Calculated properties

wurtzite GaN (#186), Si–Mn defect pair (Si$_{\mathrm{Ga}}$–Mn$_{\mathrm{Ga}}$), charge state 0, total spin 5/2, point group approx. Cs / r²SCAN on HSE06 geometries / net spin on all the Ga atoms 0.12 electrons / net spin on all the Mn atoms 4.49 electrons / net spin on all the N atoms 0.38 electrons / net spin on all the Si atoms 0.01 electrons
β-Ga$_2$O$_3$ (#12), Se replacing O, charge state +1, total spin 1/2, O site with CN = 3 (avg. O–Ga 1.91 Å), point group ≈ C1 / PBEsol on HSE06 geometries (remark: this charge is never the stable one) / net spin on all the Ga atoms 0.06 electrons / net spin on all the O atoms 0.47 electrons / net spin on all the Se atoms 0.48 electrons